First-principles data

According to r2SCAN, strontium on the hafnium site in HfO2 (hafnium dioxide) in Pca2_1 (lowest formation energy configuration for each q) (remark: not checked against measurements) has a lowest eigenvalue of the elastic dipole tensor in charge state -2, with the Fermi level at the VBM (positive for lattice expansion) of 15.2 eV, an intermediate principal value of the elastic dipole tensor (positive = expansive) for charge state -2, Fermi level at the VBM of 21.0 eV and a maximum eigenvalue of the elastic dipole tensor Pij for q = -2 and EF = E_VBM (positive = expansive) of 27.0 eV.